Calculated properties

Er3NiSi3 (space group C2/m) | r²SCAN | states at the Fermi level per eV per atom of its element (Er 5d): 0.74 | states at the Fermi level per eV per atom of its element (Ni 3d): 0.54 | states at the Fermi level per eV per atom of its element (Si 3p): 0.25
VFe4Pt5 (space group P4/mmm, No. 123) | r²SCAN | states at the Fermi level per eV per atom of its element (V 3d): 1.21 | states at the Fermi level per eV per atom of its element (Fe 3d): 0.74 | states at the Fermi level per eV per atom of its element (Pt 5d): 0.24
ordered Ba2.5Sr0.5Au2 (space group C2/m, No. 12) | r²SCAN | states at the Fermi level per eV per atom of its element (Ba 5d): 0.74 | states at the Fermi level per eV per atom of its element (Sr 4d): 0.46 | states at the Fermi level per eV per atom of its element (Au 5d): 0.021
YNiZn4 (space group Pmma, No. 51) | r²SCAN | states at the Fermi level per eV per atom of its element (Y 4d): 0.95 | states at the Fermi level per eV per atom of its element (Ni 3d): 0.45 | states at the Fermi level per eV per atom of its element (Zn 3d): 0.010
Sc2RuBi (space group P4/mmm, No. 123) | r²SCAN | states at the Fermi level per eV per atom of its element (Sc 3d): 0.28 | states at the Fermi level per eV per atom of its element (Ru 4d): 0.099 | states at the Fermi level per eV per atom of its element (Bi 6s): 0.043 | states at the Fermi level per eV per atom of its element (Bi 6p): 0.27
Y3Ru2Au (space group P4/mmm, No. 123) | r²SCAN | states at the Fermi level per eV per atom of its element (Y 4d): 0.40 | states at the Fermi level per eV per atom of its element (Ru 4d): 0.49 | states at the Fermi level per eV per atom of its element (Au 5d): 0.083
Ca2Zn4InGe3 (space group P-4m2) | r²SCAN | states at the Fermi level per eV per atom of its element (Ca 3d): 0.18 | states at the Fermi level per eV per atom of its element (Zn 3d): 0.010 | states at the Fermi level per eV per atom of its element (In 5s): 0.088 | states at the Fermi level per eV per atom of its element (In 5p): 0.27 | states at the Fermi level per eV per atom of its element (Ge 4s): 0.028 | states at the Fermi level per eV per atom of its element (Ge 4p): 0.26
Cr4RuIr3 (space group I4/mmm, No. 139) | r²SCAN | states at the Fermi level per eV per atom of its element (Cr 3d): 1.14 | states at the Fermi level per eV per atom of its element (Ru 4d): 1.13 | states at the Fermi level per eV per atom of its element (Ir 5d): 0.81
Sc4Pd3Pt (space group R-3m, No. 166) | r²SCAN | states at the Fermi level per eV per atom of its element (Sc 3d): 0.64 | states at the Fermi level per eV per atom of its element (Pd 4d): 0.21 | states at the Fermi level per eV per atom of its element (Pt 5d): 0.20
Y2RuIrAl (space group Imm2, No. 44) | r²SCAN | states at the Fermi level per eV per atom of its element (Y 4d): 0.40 | states at the Fermi level per eV per atom of its element (Ru 4d): 0.56 | states at the Fermi level per eV per atom of its element (Ir 5d): 0.29 | states at the Fermi level per eV per atom of its element (Al 3p): 0.32
LaMnPdSi2 (space group I-4m2, No. 119) | r²SCAN | states at the Fermi level per eV per atom of its element (La 5d): 0.34 | states at the Fermi level per eV per atom of its element (La 4f): 0.065 | states at the Fermi level per eV per atom of its element (Mn 3d): 0.30 | states at the Fermi level per eV per atom of its element (Pd 4d): 0.19 | states at the Fermi level per eV per atom of its element (Si 3p): 0.22
Y3RhPt2In2Sn (space group Amm2, No. 38) | r²SCAN | states at the Fermi level per eV per atom of its element (Y 4d): 0.80 | states at the Fermi level per eV per atom of its element (Rh 4d): 0.59 | states at the Fermi level per eV per atom of its element (Pt 5d): 0.17 | states at the Fermi level per eV per atom of its element (In 5s): 0.020 | states at the Fermi level per eV per atom of its element (In 5p): 0.71 | states at the Fermi level per eV per atom of its element (Sn 5s): 0.024
Sc5HfAg4 (space group P4/mmm, No. 123) | r²SCAN | states at the Fermi level per eV per atom of its element (Sc 3d): 0.88 | states at the Fermi level per eV per atom of its element (Hf 5d): 1.17 | states at the Fermi level per eV per atom of its element (Ag 4d): 0.054
Na3Sr2YbBi3 (space group Amm2, No. 38) | r2SCAN+rVV10 | states at the Fermi level per eV per atom of its element (Sr 4d): 0.011 | states at the Fermi level per eV per atom of its element (Yb 5d): 0.011 | states at the Fermi level per eV per atom of its element (Yb 4f): 0.72 | states at the Fermi level per eV per atom of its element (Bi 6s): 0.003 | states at the Fermi level per eV per atom of its element (Bi 6p): 0.004
Y4SiAsS2 (space group P2/m, No. 10) | r²SCAN | states at the Fermi level per eV per atom of its element (Y 4d): 0.33 | states at the Fermi level per eV per atom of its element (Si 3p): 0.11 | states at the Fermi level per eV per atom of its element (As 4s): 0.002 | states at the Fermi level per eV per atom of its element (As 4p): 0.064 | states at the Fermi level per eV per atom of its element (S 3p): 0.047
YbPdIn2 (space group Cmcm, No. 63) | r²SCAN | states at the Fermi level per eV per atom of its element (Yb 5d): 0.37 | states at the Fermi level per eV per atom of its element (Yb 4f): 1.38 | states at the Fermi level per eV per atom of its element (Pd 4d): 0.15 | states at the Fermi level per eV per atom of its element (In 5s): 0.050 | states at the Fermi level per eV per atom of its element (In 5p): 0.40